DFT results

| Compound | Symmetry | Case | Functional | Remark | Calculated smallest direct gap [eV] | experiment |
|---|---|---|---|---|---|---|
| monoclinic Ba1 Cl1 N3 (010) | P21/m, #11 | film 4.4 angstroms in thickness | HSE | - | 5.674 | - |
| YLF (YLF) | - | (001) surface plane, film 8.0 angstroms in thickness | GW (G0W0@r2SCAN) | doubtful | 11.33 | bulk LiYF4 (scheelite, I41/a): band gap 10.3 eV (single crystal) |